CoNiSb2 [P4mm] by GGA-PBEsol → average volume per atom 16.5 Å3/atom
orthorhombic ordered In₀.₅Ga₀.₂₅Al₀.₂₅Sb₀.₂₅As₀.₇₅ [Pmm2, no. 25], -2% uniaxial strain along [010] by PET-OMAD-S (machine-learned potential) → average volume per atom 26.6 Å3/atom
Mn3Fe3Ni2 [P4mm] by SevenNet-0 (machine-learned potential) → average volume per atom 10.8 Å3/atom
trigonal GeZrCSn [P3m1, no. 156] by rev-vdW-DF2 → average volume per atom 20.3 Å3/atom